Within DFT-r2SCAN, the (100) surface of TlInSe (C2/m) (21.6 Å film) is found to have an average nearest-neighbor distance ⟨d$_{NN}$⟩ of 2.932 Å, a slab thickness d between the centres of the outermost atoms of 19.83 Å and a shortest interatomic contact of 2.812 Å.
Within DFT-r2SCAN, the (001) surface of Zr$_{2}$BN (Cmcm) (12.7-Å-thick slab) is found to have an average nearest-neighbor distance ⟨d$_{NN}$⟩ of 2.096 Å, a slab thickness d between the centres of the outermost atoms of 11.37 Å and a shortest interatomic contact of 1.747 Å.
Within DFT-PBEsol, the (0001) surface of MnAu$_{3}$ (P6$_{3}$/mmc) (4.7-Å-thick slab) (remark: not the ground state) is found to have an average nearest-neighbor distance ⟨d$_{NN}$⟩ of 2.744 Å, a slab thickness d between the centres of the outermost atoms of 2.620 Å and a shortest interatomic contact of 2.744 Å.
A sheet of USeO5 (P21/m) (1 layer) was studied in r²SCAN+D3(BJ), where its average nearest-neighbor distance ⟨d$_{NN}$⟩ equals 1.726 Å, its out-of-plane distance between the outermost atoms equals 3.217 Å, its a-axis length equals 4.306 Å and its unit-cell edge length b equals 9.526 Å.
The (10$\bar{1}$0) surface of Li$_{2}$BaMg$_{2}$Si$_{2}$ (R$\bar{3}$m) (3.9-Å-thick slab) was studied in DFT-PBEsol, where its average nearest-neighbor distance ⟨d$_{NN}$⟩ equals 2.615 Å, its slab thickness d between the centres of the outermost atoms equals 5.140 Å and its shortest interatomic contact equals 2.340 Å.
The (001) surface of Pd$_{2}$Te (I4/mmm) (16.5-Å-thick slab) was studied in DFT-r2SCAN, where its average nearest-neighbor distance ⟨d$_{NN}$⟩ equals 2.671 Å, its slab thickness d between the centres of the outermost atoms equals 14.53 Å and its shortest interatomic contact equals 2.579 Å.
Within DFT-r2SCAN, the (0001) surface of Nb2V3Mo2 (R-3m) (12.5 Å film) is found to have an average nearest-neighbor distance ⟨d$_{NN}$⟩ of 2.550 Å, a slab thickness d between the centres of the outermost atoms of 10.89 Å and a shortest interatomic contact of 2.335 Å.
The (110) surface of Ta$_{5}$Ru$_{3}$ (P4/mmm) (11.2-Å-thick slab) was studied in DFT-r2SCAN, where its average nearest-neighbor distance ⟨d$_{NN}$⟩ equals 2.652 Å, its slab thickness d between the centres of the outermost atoms equals 9.154 Å and its shortest interatomic contact equals 2.526 Å.
The (010) surface of CuInSTe (Cc) (4.1-Å-thick slab) was studied in DFT-HSE06, where its average nearest-neighbor distance ⟨d$_{NN}$⟩ equals 2.395 Å, its slab thickness d between the centres of the outermost atoms equals 2.669 Å and its shortest interatomic contact equals 2.223 Å.
Within DFT-r2SCAN, the (100) surface of Pt$_{4}$Pd$_{3}$Sb (I4/mmm) (6.0-Å-thick slab) is found to have an average nearest-neighbor distance ⟨d$_{NN}$⟩ of 2.714 Å, a slab thickness d between the centres of the outermost atoms of 4.322 Å and a shortest interatomic contact of 2.695 Å.
The (001) surface of Ti$_{8}$Zn (I4/mmm) (7.8-Å-thick slab) was studied in DFT-r2SCAN, where its average nearest-neighbor distance ⟨d$_{NN}$⟩ equals 2.728 Å, its slab thickness d between the centres of the outermost atoms equals 5.872 Å and its shortest interatomic contact equals 2.710 Å.
Within DFT-r2SCAN, the (100) surface of YPtZnAl$_{2}$ (I4mm) (6.1-Å-thick slab) is found to have an average nearest-neighbor distance ⟨d$_{NN}$⟩ of 2.576 Å, a slab thickness d between the centres of the outermost atoms of 4.211 Å and a shortest interatomic contact of 2.406 Å.
Within DFT-r2SCAN, the (100) surface of SrZn$_{2}$GeSi (I4mm) (8.7-Å-thick slab) is found to have an average nearest-neighbor distance ⟨d$_{NN}$⟩ of 2.627 Å, a slab thickness d between the centres of the outermost atoms of 6.623 Å and a shortest interatomic contact of 2.414 Å.
The (11$\bar{2}$0) surface of Y$_{4}$Ag$_{2}$InGa (R$\bar{3}$m) (12.8-Å-thick slab) was studied in DFT-r2SCAN, where its average nearest-neighbor distance ⟨d$_{NN}$⟩ equals 3.058 Å, its slab thickness d between the centres of the outermost atoms equals 10.75 Å and its shortest interatomic contact equals 2.918 Å.
Within DFT-r2SCAN, the (001) surface of NbSn2 (I4/mmm) (4.6 Å film) is found to have an average nearest-neighbor distance ⟨d$_{NN}$⟩ of 2.921 Å, a slab thickness d between the centres of the outermost atoms of 2.899 Å and a shortest interatomic contact of 2.899 Å.
The (110) surface of Sr$_{2}$PdAg (P4/mmm) (10.6-Å-thick slab) was studied in DFT-r2SCAN, where its average nearest-neighbor distance ⟨d$_{NN}$⟩ equals 3.093 Å, its slab thickness d between the centres of the outermost atoms equals 8.292 Å and its shortest interatomic contact equals 3.010 Å.
Within DFT-PBEsol, a slab model of the (001) surface of ScHfAg (~12 Å slab cut parallel to {001} of the tetragonal parent structure, with Li occupying the outermost Sc sites) is found to have an average nearest-neighbor distance ⟨d$_{NN}$⟩ of 2.861 Å, an out-of-plane distance between the outermost atoms of 9.854 Å and a minimum distance d$_{min}$ from a substitution site to any atom in the rest of the slab of 2.800 Å.
Within DFT-HSE06, the (11-20) surface of CsBiSTe (R3m) (8.7 Å film) is found to have an average nearest-neighbor distance ⟨d$_{NN}$⟩ of 2.861 Å, a slab thickness d between the centres of the outermost atoms of 7.904 Å and a shortest interatomic contact of 2.528 Å.
The (100) surface of Hf$_{6}$FeNi (I4/mmm) (8.9-Å-thick slab) was studied in DFT-r2SCAN, where its average nearest-neighbor distance ⟨d$_{NN}$⟩ equals 2.682 Å, its slab thickness d between the centres of the outermost atoms equals 6.683 Å and its shortest interatomic contact equals 2.540 Å.
The (010) surface of WIrCo$_{2}$ (Cmcm) (8.9-Å-thick slab) was studied in DFT-r2SCAN, where its average nearest-neighbor distance ⟨d$_{NN}$⟩ equals 2.495 Å, its slab thickness d between the centres of the outermost atoms equals 7.343 Å and its shortest interatomic contact equals 2.428 Å.
A slab model of the (110) surface of MgYPt$_{2}$ (about 7 Å thick, with aluminum in place of the outermost magnesium) was studied in DFT-PBEsol, where its average nearest-neighbor distance ⟨d$_{NN}$⟩ equals 2.706 Å, its out-of-plane distance between the outermost atoms equals 5.248 Å and its minimum distance d$_{min}$ from a substitution site to any atom in the rest of the slab equals 2.582 Å.
Within DFT-r2SCAN, the (110) surface of TiTaNb$_{2}$N$_{4}$ (P4mm) (10.8-Å-thick slab) is found to have an average nearest-neighbor distance ⟨d$_{NN}$⟩ of 2.110 Å, a slab thickness d between the centres of the outermost atoms of 9.150 Å and a shortest interatomic contact of 2.005 Å.
The (100) surface of HfWS$_{4}$ (P2$_{1}$) (11.3-Å-thick slab) was studied in DFT-PBEsol, where its average nearest-neighbor distance ⟨d$_{NN}$⟩ equals 2.413 Å, its slab thickness d between the centres of the outermost atoms equals 10.97 Å and its shortest interatomic contact equals 2.278 Å.
Within DFT-r2SCAN, the (110) surface of SrRhAuGa$_{2}$ (P4/nmm) (6.5-Å-thick slab) is found to have an average nearest-neighbor distance ⟨d$_{NN}$⟩ of 2.631 Å, a slab thickness d between the centres of the outermost atoms of 4.556 Å and a shortest interatomic contact of 2.383 Å.
The (11$\bar{2}$0) surface of PdAuIn (R$\bar{3}$m) (4.4-Å-thick slab) was studied in DFT-r2SCAN, where its average nearest-neighbor distance ⟨d$_{NN}$⟩ equals 2.694 Å, its slab thickness d between the centres of the outermost atoms equals 2.895 Å and its shortest interatomic contact equals 2.656 Å.
Within DFT-r2SCAN, the (010) surface of CaAuIn$_{2}$ (Cmcm) (10.8-Å-thick slab) is found to have an average nearest-neighbor distance ⟨d$_{NN}$⟩ of 2.901 Å, a slab thickness d between the centres of the outermost atoms of 8.846 Å and a shortest interatomic contact of 2.809 Å.
Within DFT-PBEsol, a slab model of the (111) surface of Mg$_{3}$Ga (about 12 Å thick, with aluminum in place of the outermost gallium) is found to have an average nearest-neighbor distance ⟨d$_{NN}$⟩ of 3.026 Å, an out-of-plane distance between the outermost atoms of 10.13 Å and a minimum distance d$_{min}$ from a substitution site to any atom in the rest of the slab of 3.015 Å.
The (100) surface of MoRh2 (Pnma) (9.4 Å film) was studied in DFT-r2SCAN, where its average nearest-neighbor distance ⟨d$_{NN}$⟩ equals 2.636 Å, its slab thickness d between the centres of the outermost atoms equals 7.835 Å and its shortest interatomic contact equals 2.582 Å.
The (100) surface of FeTi2Si2 (P4/mbm) (12.0 Å film) was studied in DFT-r2SCAN (remark: doubtful), where its average nearest-neighbor distance ⟨d$_{NN}$⟩ equals 2.440 Å, its slab thickness d between the centres of the outermost atoms equals 11.29 Å and its shortest interatomic contact equals 2.341 Å.
Within DFT-PBEsol, the (100) surface of perovskite GdTiO$_{3}$ (8.4-Å-thick slab) (remark: doubtful) is found to have an average nearest-neighbor distance ⟨d$_{NN}$⟩ of 2.005 Å, a slab thickness d between the centres of the outermost atoms of 7.404 Å and a shortest interatomic contact of 1.835 Å.
A slab model of the (110) surface of Ti$_{5}$Ru$_{3}$ (about 9 Å thick, with manganese in place of the outermost ruthenium) was studied in DFT-PBEsol, where its average nearest-neighbor distance ⟨d$_{NN}$⟩ equals 2.460 Å, its out-of-plane distance between the outermost atoms equals 6.330 Å and its minimum distance d$_{min}$ from a substitution site to any atom in the rest of the slab equals 2.414 Å.
The (100) surface of SrMg$_{2}$Zn$_{2}$ (I4/mmm) (6.6-Å-thick slab) was studied in DFT-r2SCAN, where its average nearest-neighbor distance ⟨d$_{NN}$⟩ equals 2.770 Å, its slab thickness d between the centres of the outermost atoms equals 4.200 Å and its shortest interatomic contact equals 2.479 Å.